We ran DFT-r2SCAN on Rb3CaZn2F9 (P-3m1) and found that its ΔE(VB1–VB2) is 0.00 eV.

We ran DFT-r2SCAN on Mn4Pt15Al (P4/mmm) and found that its ⟨V_Bader⟩(Mn) is 9.6 Å3, its ⟨V_Bader⟩(Pt) is 17.0 Å3 and its ⟨V_Bader⟩(Al) is 5.1 Å3.

When Mg5NiAg6 (Immm) is calculated with DFT-r2SCAN, the EFG tensor eigenvalue Vzz for Ni is -0.44 ×10²¹ V/m², the Ni quadrupolar asymmetry parameter ηQ is 0.36, the abs(CQ) for Ni is 1.71 MHz and the highest Ni NQR frequency is 0.874 MHz.

When CaFe2Ga9 (P6/mmm) is calculated with DFT-r2SCAN (remark: metallic, and in good metals electrons carry most of the heat), the bulk-to-shear modulus ratio is 1.71, the longitudinal wave velocity is 4.76 km s⁻¹, the transverse speed of sound is 2.73 km s⁻¹, the mean sound velocity vm is 3.03 km s⁻¹, the Debye characteristic temperature is 353 K and the minimum phonon thermal conductivity is 0.87 W m-1 K-1.

When FrICl6 (R-3m) is calculated with r2SCAN+rVV10, the EFG tensor eigenvalue Vzz for Cl is 25.2 ×10²¹ V/m², the Cl quadrupolar asymmetry parameter ηQ is 0.10, the abs(CQ) for Cl is 49.8 MHz and the highest Cl NQR frequency is 25.0 MHz.

We ran DFT-r2SCAN on YbCr2Si2 (I4/mmm) and found that its magnitude of the Yb spin magnetic moment with spin-orbit coupling is 0.21 μB, its magnitude of the Cr spin magnetic moment with spin-orbit coupling is 2.94 μB and its total spin mag. moment incl. SO coupling is 0.22 μB per formula unit.

We ran r2SCAN+rVV10 on Y2SeBr2 (R-3m) and found that its ⟨V_Bader⟩(Y) is 16.2 Å3, its ⟨V_Bader⟩(Se) is 30.5 Å3 and its ⟨V_Bader⟩(Br) is 37.1 Å3.

We ran DFT-r2SCAN on TlTiO(PO4) (Pnna) and found that its me* is 2.80 m_0.

When SrIr3Zn2 (P6/mmm) is calculated with DFT-r2SCAN, the shear modulus μ is 39.1 GPa, the Young's modulus is 109 GPa, the lateral contraction ratio ν is 0.39, the density ρ is 12.6 g cm⁻³, the bulk modulus B is 160 GPa and the elastic anisotropy index Aᵁ is 3.5.

We ran DFT-r2SCAN on Ti6Sn2N (Fm-3m) and found that its reflectance at 450 nm is 48 %, its reflectance at 550 nm is 51 %, its reflectance at 633 nm is 54 % and its reflectance at 650 nm is 54 %.

We ran DFT-r2SCAN on LiScMgPt (F-43m) and found that its real permittivity ε′ at 633 nm is 11 and its ε2 at 633 nm is 13.

When CsHgPO4 (Pnma) is calculated with DFT-r2SCAN, the formation energy relative to the convex hull is 0.0 meV/atom, the cohesion energy is 4.18 eV atom⁻¹, the density ρ is 5.66 g cm⁻³ and the E_form (SOC) is -1.911 eV atom⁻¹.

When CaPt3Al5 (Cmcm) is calculated with DFT-r2SCAN, the computed band gap is 0.00 eV.

We ran r2SCAN+rVV10 on Cs3Sc2ThTe6 (C2/m) and found that its D(EF) is 0.47 per eV per atom.

When BaMg2Si2 (P4/nmm) is calculated with DFT-r2SCAN, the average QTAIM charge of Ba is 1.20 e, the average QTAIM charge of Mg is 1.50 e and the average QTAIM charge of Si is -2.10 e.

When K3SeF (Pm-3m) is calculated with r2SCAN+rVV10 shifted to the HSE06 gap, the lowest photon energy with direct absorption coefficient α_dir ≥ 10 μm⁻¹ is 4.20 eV, the optical absorption coefficient for vertical transitions at a wavelength of 589 nm is 0.00 per μm and the ideal PCE at 0.5 μm absorber thickness (direct transitions only) is 1.6 %.

We ran DFT-r2SCAN on Hf5Ge3B (P63/mcm) and found that its computed band gap including spin-orbit coupling is 0.00 eV.

When Zr6ZnN (P-1) is calculated with DFT-r2SCAN, the D(EF) is 0.78 per eV per atom.

When (H3O)(HF)F (P21/c) is calculated with r2SCAN+rVV10, the ⟨V_Bader⟩(O) is 16.1 Å3, the ⟨V_Bader⟩(H) is 1.1 Å3 and the ⟨V_Bader⟩(F) is 16.2 Å3.

When Hf3S (Cmcm) is calculated with DFT-r2SCAN, the elastic constant C44 is 55.3 GPa, the elastic constant C55 is 90.9 GPa and the elastic constant C66 is 65.9 GPa.

We ran DFT-r2SCAN on Mg5TaPt6 (Cmmm) and found that its EFG tensor eigenvalue Vzz for Ta is -4.25 ×10²¹ V/m², its Ta quadrupolar asymmetry parameter ηQ is 0.53, its abs(CQ) for Ta is 326 MHz and its highest Ta NQR frequency is 67.8 MHz.

We ran DFT-r2SCAN on LaPdPt4 (F-43m) and found that its imaginary part of the dielectric constant due to interband transitions at 3 eV is 11 and its imaginary part of the dielectric constant due to interband transitions at 5 eV is 11.

When LaMg6Cu6 (Immm) is calculated with DFT-r2SCAN, the EFG tensor eigenvalue Vzz for La is 5.19 ×10²¹ V/m², the La quadrupolar asymmetry parameter ηQ is 0.07, the abs(CQ) for La is 25.9 MHz and the highest La NQR frequency is 5.54 MHz.

When Gd3IO8 (Cmcm) is calculated with DFT-r2SCAN, the me* (DOS) is 0.89 m_0, the electron effective density of states (Nc) at 300 K is 2.1e+19 per cm³, the energy offset of the next same-spin conduction band is 0.62 eV, the mh is 3.0 m_0, the valence-band density-of-states effective mass is 4.2 m_0 and the effective density of states at the valence band edge at 300 K is 2.2e+20 per cm³.

We ran DFT-r2SCAN on TlRh(SO4)2 (C2/m) and found that its density ρ is 4.90 g cm⁻³.

When TiNbMo (I4mm) is calculated with DFT-r2SCAN, the imaginary part of the dielectric constant due to interband transitions at 3 eV is 19 and the imaginary part of the dielectric constant due to interband transitions at 5 eV is 14.

We ran DFT-r2SCAN on Pu2TcPt3Si4 (P-4m2) and found that its net magnetic moment μ is 0.00 μB per atom.

We ran DFT-r2SCAN on Ra3Co2H12 (P-3m1) and found that its ΔE(VB1–VB2) is 0.00 eV.

We ran r2SCAN+rVV10 on CuGa2Se3I (Cm) and found that its me* is 0.21 m_0.

When K6PtF12 (R-3) is calculated with DFT-r2SCAN, the plasma energy is 0.26 eV, the square root of the mean-square Fermi velocity is 0.24 ×10⁵ m/s, the ρ·λ is 194 ×10⁻¹⁶ Ω m², the ħω_p,min is 0.23 eV, the ωp,max is 0.27 eV and the ρ × λ (best axis) is 187 ×10⁻¹⁶ Ω m².

We ran DFT-r2SCAN on Ca2Cu4SnAs3 (P-4m2) and found that its ρλ figure of merit along the worst transport axis is 95.9 ×10⁻¹⁶ Ω m².

When La4SnAsTe2 (P2/m) is calculated with r2SCAN+rVV10, the imaginary part of the dielectric constant due to interband transitions at 3 eV is 8.1 and the imaginary part of the dielectric constant due to interband transitions at 5 eV is 9.0.